Simulation summary

We ran PBEsol on K2MgBrClI2 (Immm) (remark: without LO-TO splitting) and found that its highest zone-center phonon frequency is 280 cm⁻¹.

We ran PET-OMAD-S (machine-learned potential) on TiMoRu₆ (P4/mmm) and found that its bulk modulus is 272 GPa.

We ran r2SCAN on Pb₄Zn₂Se₃Te₃ (Cm) (remark: doubtful: it includes the strain energy of another functional's geometry) and found that its formation energy is -0.50 eV per atom.

We ran HISS on MgLa2SnO6 (R-3) (+2.4% uniaxial strain along [0001]) and found that its calculated smallest direct gap is 7.418 eV, its energy relative to the unstrained cell is 5.136 meV/atom and its uniaxial stress, positive in tension is 5.312 GPa.

When MgLiCuSnS₄ (I-4) is calculated with r2SCAN, the hole mass (harmonic mean over directions) is 0.954 m_e, the highest zone-centre vibration of the computed cell is 381.8 cm⁻¹ and the energy of mixing from MgCu2SnS4 and MgLi2SnS4 in the I-42m structure is 2.022 meV/atom.

When In₂AlGaSe₄ (C2) is calculated with evGW@r2SCAN, the calculated band gap is 1.33 eV.

When RbKCaSnO₄ (P2/m) (-3% biaxial strain in the (001) plane) is calculated with r2SCAN, the calculated band gap is 3.03 eV.

We ran PBEsol on Ruddlesden–Popper Sr₄Ti₃O₁₀ (-0.5% biaxial strain in the (001) plane) and found that its calculated smallest direct gap is 2.181 eV.

We ran PBEsol on Cd₂Zn₅Se₇ (R3m) and found that its bulk modulus is 60 GPa.

We ran r2SCAN on AlGa₂PAs₂ (I-4m2) (+3% uniaxial strain along [100]) (remark: without LO-TO splitting) and found that its highest zone-center phonon frequency is 386 cm⁻¹.

We ran WC on SrPdH₆ (R-3m) (-1.5% uniaxial strain along [0001]) and found that its volume is 9.7 Å³ per atom.

When NaGeO₆I (P312) (-1% biaxial strain in the (0001) plane) is calculated with r2SCAN+D3(BJ), the calculated smallest direct gap is 3.881 eV.